Calculations on a substitutional Zn impurity at the P site in MoP [P-6m2, No. 187] with r2SCAN (remark: not checked against measurements) yield a solution energy (against bulk Zn and bulk P) of 2.24 eV.
With optB86b-vdW on r²SCAN geometries, we obtain for a W interstitial defect in RuSi [Pm-3m, No. 221] (remark: not checked against measurements; it pushes an atom of Si off its site) a solution energy (against bulk W) of 7.71 eV.
Calculations on one Xe atom in GeSe₂ with an amorphous structure (min.-energy site, 1 cell, d(center–nearest atom) = 3.31 Å in pristine glass, min. contact d(Xe···Se) = 3.61 Å) with PBE0-D3(BJ) on r²SCAN+rVV10 geometries (remark: not checked against measurements; a learned potential made the glass) yield a solution energy (from the free gas, negative if bound) of -0.22 eV.
Calculations on the V_Al–I complex in Ni₃Al [Pm-3m, No. 221] (relative to the defect-free crystal, I adjacent to 12 Ni, HI as I source and H₂ as by-product, pure Al as reservoir for the removed Al) with PBEsol on rescaled r²SCAN geometries (remark: not checked against measurements; run without spin, though r2SCAN would give the crystal moments) yield a solution energy (without zero-point energy) of 3.17 eV and a solution energy (with zero-point energy from r2SCAN) of 3.18 eV.